Simulation summary

Sr7CaAs4 [R3m], on the lattice of Sr7CaP4 by HISS → density of states N(E) averaged over approximately E_F ± 0.4 eV 0.405 states/eV per atom
monoclinic Zn5NiV4O16 [C2/m] by HSE06 → V/N 11 Å³/atom
AlPt2In [Cmcm] by SevenNet-0 (machine-learned potential) → V/N 18 Å³/atom
trigonal Ga7AlN5As3 [P3m1], -4.5% biaxial (0001) strain at constant perpendicular cell length by r2SCAN → lowest optical-branch frequency at the BZ center (negative for an imaginary mode) 27.57 cm⁻¹